Simulation summary

HfO₂(001) (monoclinic, clean surface), surface Hf atom (bonded to 6 O; 0.9 Å below the adsorbate-free surface's top heavy atom) beside reacted Si2H6 (split into H5Si2 (on Hf and O) and H (on Hf)), at a coverage of 0.95/nm² / PBEsol ΔSCF on r2SCAN+rVV10 geometries (remark: its lab check passed, but had no case like this; the surface is metastable, as it has a lower form; its calibration, in a metal, may not carry over; other products may be lower; less sure for a transition metal in a compound) / core-level Hf 4f7/2 binding energy (from the vacuum level of the adsorbate-free surface, calibrated to one measured line) 21.73 eV